Calculated properties

amorphous indium-zinc oxide (1:2 In:Zn), Zn atom (bonded to 4 O; 3.15 Å from the defect) at interstitial H (charge -1; as a hydroxyl; nearest metals Zn at 2.4 Å, Zn at 2.5 Å, Zn at 2.5 Å, Zn at 2.5 Å and In at 3.1 Å) | r²SCAN (remark: such values missed their lab check; a learned potential made the glass; it may ionize in a larger cell; metals trap two of the electrons, and in HSE06 such forms are almost never as stable as charge +1; includes a lasting rearrangement of the glass) | ⁶⁷Zn quadrupole coupling constant (C_Q) -14.1 MHz | EFG tensor asymmetry 0.64
amorphous indium-zinc oxide (1:5 In:Zn), Zn atom (bonded to 4 O at 1.92 to 2.09 Å), quenched structure 3, no defects | r²SCAN (remark: such values missed their lab check; a learned potential made the glass) | ⁶⁷Zn quadrupole coupling constant (C_Q) -20.9 MHz | EFG tensor asymmetry 0.80
amorphous gallium-zinc oxide (1:5 Ga:Zn), Zn atom (bonded to 4 O; 2.36 Å from the defect) at an O vacancy (charge 0; the missing O was bonded to 1 Ga and 3 Zn; nearest metals Zn at 1.6 Å, Ga at 1.6 Å, Zn at 2.4 Å, Zn at 2.4 Å and Ga at 3.2 Å) | HSE06 on r²SCAN geometries (remark: such values missed their lab check; a learned potential made the glass) | ⁶⁷Zn quadrupole coupling constant (C_Q) 32.4 MHz
amorphous mixed oxide of indium, gallium and zinc in the atomic proportions 1:3:6, Zn atom (bonded to 4 O; 3.52 Å from the defect) at interstitial H (charge +1; as a hydroxyl; nearest metals Zn at 2.2 Å, Zn at 2.4 Å, Ga at 2.4 Å, In at 2.7 Å and Zn at 2.8 Å) | HSE06 on r²SCAN geometries (remark: such values missed their lab check; a learned potential made the glass) | ⁶⁷Zn quadrupole coupling constant (C_Q) -31.6 MHz